Calculated properties

the reaction IrO(Cp)* → Ir(Cp)* + O* on Ir(100) was studied in rev-vdW-DF2, where its r(Ir···O) of the scissile bond in the transition structure equals 2.25 angstrom, its rigid-slab imaginary frequency at the first-order saddle point, given as a positive number equals 195 cm-1, its net Bader charge of the adsorbate at the transition state equals -0.81 e and its zero-point vibrational energy correction to the forward reaction barrier equals -0.05 eV.